Calculated properties

Within GW (G₀W₀@PBE), SnSi5 (P31m) is found to have a calculated E_gap of 0.7 eV. Within PBE, Sr2HfZrO6 (P4/mmm) is found to have a calculated E_gap of 3.5 eV.